DFT results

Compound  Space group  Case  Theory  Remark  Result  lab value
Hg2Zn3S5  R3m  -  r²SCAN  doubtful: it includes the strain energy of another functional's geometry  formation energy -0.65 eV/atom  -
chalcopyrite AgGaSe2  -  -  MACE-MPA-0 (machine-learned potential)  -  formation energy -0.47 eV/atom  formation enthalpy -239.4 kJ/mol (298 K, EMF)
spinel MnIn2O4  -  -  DFT-LDA  not the ground state; doubtful  electronic density of states near the Fermi level (within about 0.4 eV) 0.043 states/eV per atom; DOS spin polarization near EF 73.25 %  -
TiSSe  P63mc  sheet, 1 layer  r²SCAN  -  E_vac − E_VBM 6.49 eV  -
hexagonal ordered Sn1.5Si1.5N4  P-6, #174  -  r²SCAN  -  a-axis length 8.218 angstrom; lattice parameter c 3.144 angstrom  -
cubic cesium tin iodide Cs2SnI6  Fm-3m, #225  -  GGA-PBEsol  -  formation energy -1.15 eV/atom  -
tetragonal LaSbTe  P4/nmm, #129  -  PET-OMat-S (machine-learned potential)  -  formation energy -1.29 eV/atom  -
trigonal tantalum niobium carbide TaNbC  P3m1, #156  (11-20) face, 6.2 Å thick  DFT-LDA  -  electronic density of states near the Fermi level (within about 0.2 eV) 0.901 states/eV per atom  -
SiSe2  I-42d  -  PBE+D3  doubtful: it includes the strain energy of another functional's geometry  formation energy -0.42 eV/atom  SiSe2 (phase not stated): formation enthalpy -177.6 kJ/mol (single crystal, 298.15 K, fluorine combustion calorimetry)
trigonal Ge2SbAuTe5  P3m1, #156  (11-20) face, 4.3 Å thick  GGA-PBEsol  -  theoretical minimum direct band gap 0.377 eV  -
tetragonal thallium iodide TlI  I4/mmm, #139  neutral Tl monovacancy, I-rich chemical potentials, 32 atoms per supercell, biaxial ε∥ = +1% in (001)  DFT-LDA  doubtful: it includes the strain energy of another functional's geometry  defect formation enthalpy ΔHf 0.22 eV  -
beta-cristobalite SiO2  I-42d, #122  (110) face, 12.5 Å thick  revPBE+D3(BJ)  -  electron affinity 4.21 eV  SiO2 (phase not stated): electron affinity 0.9 eV
trigonal ordered Sn0.25Si0.75C  P3m1, #156  (11-20) face, 4.8 Å thick  GGA-PBEsol  -  γ_surf 2.43 J m-2  -
monoclinic intermetallic Pt2Ni3Cu  P2/m, #10  (001) face, 6.2 Å thick  DFT-LDA  -  average nearest-neighbor distance 2.491 angstrom; film thickness t from the outermost nuclear positions 4.087 angstrom; separation of the closest pair of atoms 2.473 angstrom  -
TiSi  Cmmm  Zr substituting for Ti, 1 in 16  r²SCAN  -  ΔE_sub 0.18 eV  -
tetragonal intermetallic TiAu4  I4/m, #87  (110) face, 4.5 Å thick  PET-MAD-S 1.6 (machine-learned potential)  -  γ_surf 1.15 J m-2  -